Computed values

crystal & symmetry & case & method & remark & defect formation enthalpy ΔH_f [eV] \\
\hline
NiPtCoSi6 & P3m1 & neutral V_Pt, 36 atoms per supercell, pure elements as reference & HSE06 hybrid DFT & doubtful: it includes the strain energy of another functional's geometry & 3.55 \\
AgNbTaS4 & - & neutral V_Nb in a sheet, 28 atoms per supercell, pure elements as reference & optB88-vdW & doubtful: it includes the strain energy of another functional's geometry & 4.62 \\
MnB2GeO6 & R-3 & neutral Mn vacancy, 40-atom cell, from the pure elements & DFT-LDA & doubtful: it includes the strain energy of another functional's geometry & 3.23 \\
Ir4La2SbAs3 & P-4m2 & neutral V_Ir (site 2 of 3), 30 atoms per supercell, pure elements as reference & PET-OMat-S (machine-learned potential) & - & 0.32 \\
MgFe3C & Pm-3m & neutral Mg vacancy, 35-atom cell, from the pure elements & MS1 & doubtful: it includes the strain energy of another functional's geometry & 2.20 \\
Pd3Au7 & C2/m & neutral Au-on-Pd antisite (next to 10 Au and 2 Pd), 30-atom cell, Au-rich & r2SCAN+SOC & doubtful: it includes the strain energy of another functional's geometry & -0.15 \\
Bi2CuPd9 & P4/mmm & neutral He_i, 24 atoms per supercell, pure elements as reference & N12 & doubtful: it includes the strain energy of another functional's geometry & 3.08 \\
Sc8Se & P-62m & neutral Sc_i, 27-atom cell, Se-rich growth conditions & DFT (PBEsol) & - & 3.13 \\